DFT results

SrCl2(111)/rhombohedral Ga2O3(0001); r²SCAN+rVV10; W_sep 0.964 J/m^2; shortest interatomic distance across the interface 2.25 angstrom; interface dipole barrier 1.28 eV
AlN(11-20)/SrMg2Bi2(0001), fit 2; r²SCAN+rVV10; W_sep 1.00 J/m^2; shortest interatomic distance across the interface 2.05 angstrom; interface dipole barrier 0.266 eV
NaF(100)/Ca3BiN(100); r²SCAN+rVV10; W_sep 0.437 J/m^2; shortest interatomic distance across the interface 2.38 angstrom; interface dipole barrier -0.981 eV
Cu2Cl(OH)3 (2L); r²SCAN+rVV10 (remark: this method failed a lab check: normal stiffness); normal stiffness per unit area 137 GPa/nm
Ca2BiScO6 (P2_1/c); DFT (r2SCAN); mass per unit volume 5.56 g/cm3; decomposition energy (negative if stable) -25 meV atom⁻¹; cohesive energy per atom 5.44 eV/atom
Ru2Si/GaP(100) Schottky junction; r²SCAN with HSE06 band edges (remark: this method failed a lab check: a barrier's change between two contacts on one III–V crystal; this method failed a lab check: a barrier's change between two nitrides or other such compounds on Si or Ge); n-type SBH 1.30 eV; p-type SBH 0.937 eV
Fm-3m Ir(111) on Pnma Co2Si(001); r²SCAN+rVV10; W_sep 4.82 J/m^2; shortest interatomic distance across the interface 2.37 angstrom; work function difference (Ir minus Co2Si) 0.817 eV
P-3m1 PtS2(0001) on C2/c SrAl4O7(100); r²SCAN+rVV10 with HSE06 band edges; valence band offset of PtS2 with respect to SrAl4O7 0.646 eV; conduction band offset of PtS2 with respect to SrAl4O7 -3.75 eV